- (021)-oriented YRu<sub>2</sub>Al<sub>10</sub> surface (space group Cmcm, #63): r2SCAN E<sub>surf</sub> 1.57 J/m2
- Ho3Cu3Sb4 (space group I-43d): r2SCAN ρ 9.05 g/cm³, E<sub>hull</sub> (compound itself excluded from the hull) -5 meV per atom
- La<sub>6</sub>ZnSi<sub>2</sub> (space group Immm, #71): revTPSS heat of formation -0.42 eV per atom
- GdTaO4 (space group P2/c): HSE06 (remark: without scattering by spins) 300 K lattice thermal conductivity (LTC) along a from the Peierls–Boltzmann equation using HSE06 7.12 W m-1 K-1, BTE-calculated LTC along the b axis at 300 K using HSE06 4.34 W m-1 K-1, c-axis κ<sub>l</sub> at T = 300 K obtained by solving the BTE at the HSE06 level 7.16 W m-1 K-1, average isotopically pure lattice thermal conductivity at 300 K (BTE, HSE06) 6.28 W m-1 K-1, phonon thermal conductivity in the direction of highest conductivity at 300 K from HSE06 Boltzmann transport calculations 7.84 W m-1 K-1
- Ti<sub>2</sub>W (space group P-3m1, #164): r2SCAN volume 16.3 A^3/atom
- Rb<sub>2</sub>PdO<sub>2</sub> (space group Immm, #71): G0W0@r²SCAN theoretical smallest vertical QP gap minus fundamental QP gap (G₀W₀ without e–h interaction) 0.23 eV
- (301)-oriented Cu<sub>2</sub>MnTe<sub>3</sub> surface (space group Imm2, #44): r2SCAN E<sub>surf</sub> 0.22 J/m2
- (101)-oriented ScNbP surface (space group Pnma, #62): r2SCAN work function 3.52 eV
- CaBi<sub>2</sub>O<sub>5</sub> (space group Pbca, #61): r²SCAN+rVV10 G 41 GPa, modulus of elasticity 105 GPa
- Ca3Ga3N5 (space group P-1): Boltzmann equation in r²SCAN fraction of the phonon thermal conductivity carried by interband tunneling at 300 K (r2SCAN BTE) 16.53 %, κ<sub>ph</sub> anisotropy ratio (max/min, 300 K, r2SCAN-BTE) 1.45, lattice thermal conductivity along the least conductive direction at 300 K (r2SCAN) 3.15 W m-1 K-1, mean ratio of phonon line width to phonon frequency at 300 K (DFT-BTE, r2SCAN) 2.52 %, isotropic average of the lattice thermal conductivity tensor at 300 K (Boltzmann transport, r2SCAN meta-GGA) 3.74 W m-1 K-1
- Fe<sub>5</sub>Ir (space group Cmmm, #65): r2SCAN bulk modulus B<sub>0</sub> 202 GPa
- Sr2Mg5Ag5 (space group Pmmm): r2SCAN λ⟨ω²⟩ (r2SCAN, with any SOC correction) 77 meV², ω<sub>log</sub> (r2SCAN, with any SOC correction) 10.8 meV
- CdBeSe<sub>2</sub> (space group Pna2<sub>1</sub>, #33): r2SCAN maximum longitudinal piezoelectric stress coefficient 0.11 C/m², maximum longitudinal piezoelectric coefficient d<sub>33</sub> 1.9 pC/N, largest g<sub>33</sub> over all crystal orientations 23.0 mV m/N, maximum shear-mode piezoelectric charge coefficient 4.6 pC/N, hydrostatic charge constant (d<sub>h</sub>) 0.7 pC/N, largest squared coupling factor of the longitudinal thickness mode 0.1 %
- (101)-oriented Ag<sub>2</sub>CdGeSe<sub>4</sub> surface (space group I-4, #82): r2SCAN E<sub>surf</sub> 0.30 J/m2
- ZnSiAsP (space group I2<sub>1</sub>2<sub>1</sub>2<sub>1</sub>, #24): HSE06 heat of formation -0.32 eV per atom
- HfNb<sub>2</sub>C<sub>2</sub> (space group Immm, #71): r2SCAN volume 13.9 A^3/atom
- Ca<sub>2</sub>RuGa<sub>3</sub> (space group P6<sub>3</sub>/mmc, #194): r2SCAN G 48 GPa, modulus of elasticity 118 GPa
- (103)-oriented RaCu<sub>2</sub>O<sub>2</sub> surface (space group I4<sub>1</sub>/amd, #141): r2SCAN (remark: may be polar) E<sub>surf</sub> 0.74 J/m2
- SbSe2 (space group Cmc21): r²SCAN+rVV10 volume 26.7 A^3/atom
- HgGa<sub>4</sub>Sb<sub>4</sub>Te (space group R3m, #160), temperature: 300: Boltzmann equation in the hybrid HSE06 mean ratio of phonon linewidth to phonon frequency at 300 K from the Boltzmann equation with HSE06 force constants 1.70 %, coherence fraction κ<sub>C</sub>/κ<sub>L</sub> at 300 K (HSE06, BTE) 1.94 %
- ScTi4N6 (space group Cmcm): r2SCAN ρ 4.80 g/cm³, E<sub>hull</sub> (compound itself excluded from the hull) 5 meV per atom, cohesive energy 6.52 eV per atom, density of states at the Fermi level 0.15 per eV per atom
- Hf<sub>2</sub>Te<sub>3</sub> (space group P6<sub>3</sub>/mmc, #194): r²SCAN+rVV10 unscreened plasma frequency along b 1.92 eV, c-axis plasma energy ħω_p 0.18 eV, highest Drude plasma frequency along any direction 1.92 eV
- Ti3PbN (space group Cmcm): r2SCAN G 55 GPa, modulus of elasticity 144 GPa
- (10-12)-oriented BiGaTeO<sub>6</sub> surface (space group P-31c, #163): r2SCAN E<sub>surf</sub> 0.85 J/m2
- Zr<sub>3</sub>Re<sub>2</sub>Ga (space group P-3m1, #164): r2SCAN magnetization M 0.00 Bohr magnetons per atom
- Sc<sub>2</sub>Ni<sub>2</sub>Tl (space group Cmmm, #65): r2SCAN ρ 7.79 g/cm³, E<sub>hull</sub> (compound itself excluded from the hull) 2 meV per atom, cohesive energy 4.34 eV per atom, density of states at the Fermi level 0.56 per eV per atom
- PbZrO<sub>3</sub> (space group R-3, #148): r²SCAN's bands fitted to HSE06's (with spin-orbit coupling) E<sub>CBM</sub> − E<sub>VBM</sub> of the bands used (HSE06+SOC) 3.61 eV
- Ga<sub>4</sub>GeSb<sub>2</sub>Se (space group I-4, #82), temperature: 300: Boltzmann equation in r²SCAN isotropic average of the lattice thermal conductivity tensor at 300 K (Boltzmann transport, r2SCAN meta-GGA) 10.05 W m-1 K-1, smallest eigenvalue of the κ<sub>L</sub> tensor at 300 K (r2SCAN-BTE) 9.20 W m-1 K-1, κ<sub>ph</sub> anisotropy ratio (max/min, 300 K, r2SCAN-BTE) 1.14, mean ratio of phonon line width to phonon frequency at 300 K (DFT-BTE, r2SCAN) 0.92 %, fraction of the phonon thermal conductivity carried by interband tunneling at 300 K (r2SCAN BTE) 0.87 %
- Pt3ZnB (space group R-3m): r2SCAN bulk modulus B<sub>0</sub> 187 GPa
- Zr₂PbN(0001) slab (space group P6₃/mmc, no. 194): r2SCAN E<sub>surf</sub> 1.24 J/m2
- (010)-oriented CdZn<sub>4</sub>O<sub>5</sub> surface (space group Cmc2<sub>1</sub>, #36): r2SCAN E<sub>surf</sub> 1.04 J/m2
- beta-NaFeO2-type LiGaSe<sub>2</sub>: AMSET without the carriers' screening of phonons (r²SCAN's bands fitted to HSE06's, with spin-orbit coupling) relative contribution of polar optical phonons to hole scattering in the pure crystal at 600 K 96 %, AMSET p-type PF_best/PF_worst at 600 K and the optimal doping for the best axis 1.5, maximum p-type power factor along the best axis at 600 K from AMSET 5.4 μW/(cm K²), electrical conductivity σ computed with AMSET for 10¹⁹ cm⁻³ hole doping at 600 K 10 S/cm, AMSET-calculated mobility at 600 K for a hole concentration of 10¹⁹ cm⁻³ 6 cm²/Vs